First-principles data

compound & space group & case & theory & remark & result \\
\hline
otherwise bare AlAs(110) & - & reaction Ga(CH3)2* → GaCH3* + CH3(g) (desorption of a radical) at a surface As atom, surface supercell of 1.36 nm² & HSE06-D3(BJ)//r2SCAN+rVV10 & not checked against measurements; includes a rearrangement of the surface & reaction energy for desorption 2.92 eV \\
antipolar orthorhombic (Pbca) ZrO2 with Al on 12.5% of the cation sites, Si on 6.25% of the cation sites and compensating vacancies on 3.12% of the O sites & - & stress-free, one quasi-random Zr26Al4Si2O62 cell & DFT-LDA & not checked against measurements & pseudocubic lattice parameter, shortest axis 4.950 Å; intermediate pseudo-cubic cell parameter 5.004 Å; maximum pseudocubic lattice parameter 5.091 Å \\
alpha-alumina & R$\bar{3}$c & carbon-yttrium pair (C$_{\mathrm{Al}}$–Y$_{\mathrm{Al}}$), charge +1, C1 symmetry, local vibrational mode: the 2nd highest of 3 & DFT (r2SCAN) & its lab check passed, but had no case like this & harmonic wavenumber 1409 cm^-1; vibrational frequency in the harmonic approximation with the defect's C labelled as ¹³C rather than ¹²C 1368 cm^-1 \\
SiO2 on Si(111) (model 2) & - & Si dangling bond (backed by three Si, a centre of the Pb family) near the interface, 1.6 Å into the Si from interface 1 & DFT (r2SCAN) & one site in one model; one charge is only metastable; the same calculation in HSE06 failed its lab check & defect level (+1/0) above E$_V$ of silicon -0.19 eV \\
methylated amorphous SiO$_2$ with 2.8 Si-CH$_3$/nm² and 1.4 OH/nm² (model of SiOCH) & - & trichloro(cyclopentadienyl)hafnium adsorbed, supercell area of 1.45 nm² & r2SCAN+rVV10 & one patch of a glass that a learned potential made; the slab may have a lower form & shift in the slab cell's dipole moment caused by adsorption (positive end towards vacuum counted as positive) -0.17 e Å; zero-point vibrational energy correction to E$_{ads}$ 0.04 eV; molar entropy of adsorption (harmonic) at 250 °C and 1 bar -206 J/(mol K) \\
TiO$_2$:Si (rutile, 1 Si_Ti in 8 f.u.) & - & C2/m phase, no external stress & HSE06 on r2SCAN+rVV10 geometries & not checked against measurements & computed electronic band gap 3.43 eV \\
sinoite (disilicon dinitride oxide) & - & carbon-hydrogen pair (C$_{\mathrm{N}}$–H$_{\mathrm{i}}$), charge -1, spin 1/2, about C1 symmetry, nucleus: Si with 1 O at 1.63 Å, 2 N at 1.73 to 1.75 Å and 1 C at 1.77 Å, 2.65 Å from the atom with the most spin & PBEsol on HSE06 geometries & this charge is never the stable one; the isotropic part lacks core polarization & isotropic hyperfine interaction with the ²⁹Si nucleus 4.83 MHz; ²⁹Si dipolar hyperfine coupling T (A∥ = a$_{iso}$ + 2T) -2.64 MHz \\
interstitial B at the coincidence interface of Al3Sc(111) with Ti-terminated TiN(111) & - & one solute atom per 0.87 nm², matched at 1:4 surface cells, rotated by 0°, TiN strained by -3.4% and -3.4% & DFT (r2SCAN) & this method missed its lab check; an idealized interface, with no sites tried inside the TiN; the conductor would break within itself first & Rice-Wang embrittlement energy per solute atom, signed negative for embrittlers and positive for cohesion enhancers, solute ending up on the Al$_3$Sc fracture surface -0.57 eV; change in Griffith work of interfacial separation due to the solute, per unit area, solute on the Al$_3$Sc free surface after cleavage -0.11 J/m² \\
SiI$_3$N(CH$_3$)$_2$ adsorbed on the (10$\bar{1}$2) facet of NbSi$_2$ with Si as the terminating layer & - & - & detailed balance with unit sticking on rev-vdW-DF2 & this method missed its lab check on binding energies & log10 k$_{des}$ (s⁻¹) at 200 °C 8.2; log10 k$_{des}$ (s⁻¹) at 300 °C 10.0; log10 k$_{des}$ (s⁻¹) at 400 °C 11.3 \\
amorphous In-Zn mixed oxide with a molar In-to-Zn ratio of 5:1 & - & O atom (bonded to 3 In; 3.81 Å from the defect) at an O vacancy holding one H (charge +1; as H on metal; the missing O was bonded to 4 In; nearest metals In at 2.2 Å, In at 2.3 Å, In at 2.5 Å, In at 2.7 Å and Zn at 2.9 Å) & HSE06 on r2SCAN geometries & such values missed their lab check; a learned potential made the glass & C_Q (e²qQ/h) of ¹⁷O 5.74 MHz \\
Σ55 (9-52)[11-2] symmetric tilt grain boundary in fcc Ir & - & - & DFT (PBEsol) & not checked against measurements & W$_{sep}$ (work of separation) 4.85 J/m² \\
AbbA BccB-stacked parallel GaS bilayer & - & stacking sequence read from the bottom up, capital letters denote anions & optB86b-vdW & not checked against measurements & electrostatic potential of the top vacuum region relative to the bottom one -16.2 mV; wavenumber of the rigid-layer shear mode 16.5 cm^-1; interlayer breathing frequency ω$_{LB}$ in the rigid-layer model 30.8 cm^-1; mean on-site electrostatic potential of the top layer with respect to that of the bottom layer -15.9 mV \\
gaseous TaHCl2 & - & name: dichlorohydridotantalum & ωB97X-D3(BJ) & - & Hirshfeld partial charge on tantalum 0.44 e; Hirshfeld partial charge on hydrogen -0.14 e; Hirshfeld charge q(Cl) per atom -0.15 e; integrated spin density on the Ta atom (Hirshfeld partitioning) 1.91; integrated spin density on the H atom (Hirshfeld partitioning) 0.03; Hirshfeld spin population on each Cl atom 0.03 \\
Si(001)-(2×1) slab with the remaining surface sites passivated by hydrogen & - & band of the Si-H stretch of SiH2 bonded to two Si (the higher in wavenumber of 2 such; one mode per cell) at the reacting site before the step Cl* + H* → HCl(g) (with both atoms from the first of two neighbouring top atoms that aren't dimerised (SiH-Cl and SiH-H); each site atom also has an outer H), simulation cell of 2.4 nm² & DFT (PBEsol) & - & avg. bond length (stretching bonds) 1.499 Å \\
the gas-phase dissociative ionization e⁻ + MoMeF3 → MoMeF2⁺ + F + 2 e⁻ & - & - & PBE0-D3(BJ)//ωB97X-D3(BJ) & not checked against measurements & thermochemical threshold at 0 K 13.44 eV \\
dissociative attachment (e + NbCl → Nb + Cl⁻, gas phase) & - & - & PBE0-D3(BJ)//ωB97X-D3(BJ) & not checked against measurements & thermochemical threshold at 0 K 0.94 eV \\
decomposition of adsorbed SiHN(C(CH$_3$)(NCH$_3$))(CH$_3$) to adsorbed SiN(C(CH$_3$)(NCH$_3$))(CH$_3$) and an adsorbed hydrogen atom on the silicon-terminated (011) surface of IrSi (indexed with b < a < c) & - & - & rev-vdW-DF2 & this method missed its lab check & E$_a$ from the adsorbed reactant 0.62 eV \\
diamond-cubic germanium & Fd$\bar{3}$m & divacancy (V2) (v$_{\mathrm{Ge}}$–v$_{\mathrm{Ge}}$), at the measured lattice, charge -1, spin 1/2, about Cs symmetry, nucleus: Ge with 3 Ge at 2.47 to 2.49 Å, 4.39 Å from the atom with the most spin & hybrid DFT (HSE06) & this charge is never the stable one; may be spin-contaminated; the isotropic part lacks core polarization & isotropic component of the germanium-73 hyperfine tensor 123 MHz; ⁷³Ge axial hyperfine parameter b (defined by A∥ = a + 2b) 8.98 MHz \\
aqueous SiH$_3$-GeH$_3$ + F⁻ reaction (Si–Ge cleavage, SiGe cluster model) & - & 3 added explicit waters, c(etchant) = 1 mol/L, along the associative path & LC-ωPBE-D3(BJ)/SMD//B3LYP-D4 & this method missed its lab check & ΔG(separated reactants → product complex) at 25 °C -16.3 kJ mol⁻¹ \\
amorphous 2:1:3 indium-gallium-zinc oxide & - & Zn atom (bonded to 4 O; 3.55 Å from the defect) at an O vacancy holding one H (charge -1; as H on metal; the missing O was bonded to 1 In and 2 Zn; nearest metals Zn at 1.9 Å, Zn at 2.2 Å, In at 2.4 Å, In at 2.8 Å and Zn at 3.1 Å) & DFT (r2SCAN) & such values missed their lab check; a learned potential made the glass; it may ionize in a larger cell; metals trap two of the electrons, and in HSE06 such forms are almost never as stable as charge +1 & nuclear quadrupole coupling constant C_Q of ⁶⁷Zn 22.9 MHz; electric field gradient asymmetry parameter 0.60 \\
amorphous In-Zn mixed oxide with a molar In-to-Zn ratio of 1:1 & - & In atom (bonded to 5 O; 3.51 Å from the defect) at interstitial H (charge -1; as a hydroxyl; nearest metals Zn at 2.2 Å, Zn at 2.4 Å, In at 2.6 Å, In at 2.6 Å and In at 2.7 Å) & LAK on r2SCAN geometries & such values missed their lab check, which had only other elements; a learned potential made the glass; metals trap two of the electrons, and in HSE06 such forms are almost never as stable as charge +1; includes a lasting rearrangement of the glass & C_Q(¹¹⁵In) -59 MHz \\
the gas-phase dissociation GeOF2 → GeOF + F & - & - & B2GP-PLYP-D3(BJ)//ωB97X-D3(BJ) & not checked against measurements & bond dissociation energy at 0 K 4.75 eV \\
dissociative (e,2e) reaction of gas-phase IrHCl3 leading to neutral IrHCl2 and the Cl⁺ ion & - & - & r2SCAN-D4//ωB97X-D3(BJ) & not checked against measurements & thermochemical threshold at 0 K 15.59 eV \\
metathesis reaction Ti(CH$_3$)Cl$_3$ + Si$_2$H$_6$ → TiH(CH$_3$)Cl$_2$ + SiH$_3$SiH$_2$Cl in the gas phase & - & - & PW6B95-D3(BJ)//ωB97X-D3(BJ) & not checked against measurements & enthalpy change from reactants to products at 298 K 107.3 kJ mol⁻¹ \\
bare CoSi2(111), ending in a Si-Co-Si trilayer & - & surface Si atom (bonded to 3 Co and 2 Si, and to N of the adsorbate; 0.1 Å above the adsorbate-free surface's top heavy atom; one of 3 alike) beside intact adsorbed Hf(NEtMe)4, coverage 0.91 per nm² & r2SCAN+rVV10 & - & min. Si-Co bond distance 2.27 Å; distance from Si to its farthest bonded Co neighbor 2.29 Å; Si-Si bond length (min) 2.59 Å; maximum bond distance r$_{max}$(Si–Si) 2.61 Å; length of the Si-N bond to the adsorbed species 1.87 Å \\
isolated Cr⁰–Bi⁰ atom pair & - & lowest-energy electronic solution found, vs. two non-interacting atoms & scalar-relativistic LDA & not checked against measurements & interatomic potential energy U(r) at r = 0.7 Å 793.2 eV; interatomic potential energy U(r) at r = 0.8 Å 475.2 eV; interatomic potential energy U(r) at r = 0.9 Å 299.3 eV; interatomic potential energy U(r) at r = 1 Å 195.3 eV \\
phosphosilicate glass with one P to eight Si (modelled as Si32P4O74) & - & reaction Si-O + H2 → Si-H + H-O of one molecule with one Si-O bond, at one 1.63 Å bond picked for a low transition state, with the attacked Si bonded to 4 O, and the leaving O to 2 Si at an angle of 127° to the bond & r2SCAN+rVV10 & the glass is a bond-switching model & ΔE$_{ZPE}$ (free gas + empty glass → pre-reactive complex) 0.04 eV; ZPE of the transition state minus that of the free gas and the empty glass 0.11 eV; ZPVE contribution to the reaction energy ΔE$_r$ (w.r.t. the gas-phase reactant and guest-free glass) 0.24 eV \\
Fe substituting for Ti at the 180° domain wall on (100) in tetragonal BaTiO$_3$ & - & pseudomorphic to SrTiO$_3$, q = -1, defect coordinates (0.5, 0.5, 0.5) referred to the non-polar parent structure, defect coverage of one per 65 Å² of wall & LDA on r2SCAN+rVV10 geometries & not checked against measurements; uncorrected for its images' field, which can attract the wall & domain-wall binding energy of the defect (positive = bound) 0.005 eV; absolute value of the defect energy difference between the two domains 0.000 eV \\
copper (Cu) & Fm$\bar{3}$m & iron diffusion by exchange with a vacancy, substituting for Cu, as a complex with a vacant Cu site & RPBE on r2SCAN geometries & the same calculation in r2SCAN missed its lab check on differences between solutes & activation energy of diffusion with equilibrium vacancies 1.68 eV; activation energy of diffusion at a fixed vacancy concentration 0.71 eV \\
bare Mo(110) & - & S atom (bonded to 4 Mo of the surface) of reacted SOCl2 (split into S (on Mo), O (on Mo) and 2 × Cl (on Mo)), coverage 0.89 per nm² & r2SCAN ΔSCF on r2SCAN+rVV10 geometries & other products may be lower & binding energy E$_b$ of the sulfur 2p3/2 level with respect to the Fermi energy after calibration to one experimental line 161.61 eV \\
Si0.5Ge0.5(100)-(2×1), with one H on each dimer atom & - & etch step (*Ge)(*GeH)(*Si)SiH + H(g) → (*Ge)(*Si)SiH2 + *GeH• (H• breaking the Si-Ge dimer bond, from the Si side), at a site where one Si atom starts bonded to H at 1.49, Si at 2.36, Ge at 2.40, Ge at 2.45 Å, 1.22 nm² cell & rev-vdW-DF2//r2SCAN+rVV10 & not checked against measurements; one random arrangement of the alloy & ΔE from the separated reactants to the product -1.58 eV \\
monoclinic (P21/c) ZrO2 with La on 6.25% of the cation sites and Nb on 6.25% of the cation sites & - & clamped to the polar phase's (001) plane at -2% biaxial strain, in its own lowest orientation, one quasi-random Zr28La2Nb2O64 cell & r2SCAN+rVV10 & - & Z*(La), mean 4.36 e; Z*(Zr), mean 5.33 e; Z*(Nb), mean 6.30 e; Z*(O), mean -2.67 e \\